Computed values

Compound	Space group	Functional	Remark	Result
La2TeSeCl2	Pmm2	r2SCAN+D3(BJ)	doubtful: the cell and its end members may not have kept one structure	formation energy referenced to the Pmmn phases of LaSeCl and LaTeCl 37.52 meV per atom
LaNiRuSi2	I-4m2	BLYP	doubtful: it includes the strain energy of another functional's geometry	enthalpy of formation -0.6 eV/atom
In2SeBr2Cl2	Fmmm	B1WC	-	formation energy referenced to the I4/mmm phases of In2SeCl4 and In2SeBr4 0.414 meV per atom
SrPbCu2O2S2	P3m1	r2SCAN+rVV10	-	crystal density 5.983 g/cm^3; mean nearest-neighbour distance 2.121 Å; lattice parameter a 3.793 Å; unit cell dimension c 11.54 Å; average distance from the Cu site to its first coordination shell 1.926 Å